crystal  case  theory  remark  SAM thickness (uncoated surface's top atom to molecules' top atom, H atoms excluded) [angstrom]
clean Al(111)  ordered monolayer of the phosphonic acid C12H27O3P (R-PO(OH)2 → RPO3H* + ½ H2, R = dodecyl), 1-molecule cell, 3.63 molecules/nm²  rev-vdW-DF2  this kind of calculation missed its lab check  12.8
clean Rh(111)  ordered monolayer of the phosphonic acid C6H7O3P (R-PO(OH)2 → RPO3H* + ½ H2, R = phenyl), 2-molecule cell, 4.6 molecules/nm²  rev-vdW-DF2  this kind of calculation missed its lab check  7.2
bare AlN(10-10) surface  ordered monolayer of the sulfonic acid C18H38O3S (R-SO3H → RSO3* + H*, R = octadecyl, H* on a surface anion), 2-molecule cell, 4.32 molecules/nm²  rev-vdW-DF2  this kind of calculation missed its lab check  20.2
bare NiAl(110) surface  ordered monolayer of the amine C6H7N (R-NH2 → RNH2*, R = phenyl), 2-molecule cell, 3.46 molecules/nm²  rev-vdW-DF2  this kind of calculation missed its lab check  5.3
clean Ir(111)  ordered monolayer of the carboxylic acid C7HF5O2 (R-COOH → RCOO* + ½ H2, R = pentafluorophenyl), 2-molecule cell, 3.14 molecules/nm²  rev-vdW-DF2  this kind of calculation missed its lab check  8.3
pristine (001) facet of monoclinic-phase HfO2  ordered monolayer of the phosphonic acid C6H6F9O3P (R-PO(OH)2 → RPO3H* + H*, R = 1H,1H,2H,2H-perfluorohexyl, H* on a surface anion), 2-molecule cell, 2.53 molecules/nm²  rev-vdW-DF2  this kind of calculation missed its lab check; protons moved, so the layer isn't quite the equation's product; includes a rearrangement of the surface  7.3
bare GaN(10-10)  ordered monolayer of the carboxylic acid C12H24O3 (R-COOH → RCOO* + H*, R = 11-hydroxyundecyl, H* on a surface anion), 3.04 molecules per nm², 1 per cell  rev-vdW-DF2  this kind of calculation missed its lab check  10.6
unpassivated (110) face of rutile-structured GeO2  ordered monolayer of the alcohol C4H10O (R-OH → RO* + H*, R = butyl, H* on a surface anion), 2-molecule cell, 3.74 molecules/nm²  rev-vdW-DF2  this kind of calculation missed its lab check; sensitive to the slab's thickness; protons moved, so the layer isn't quite the equation's product  4.1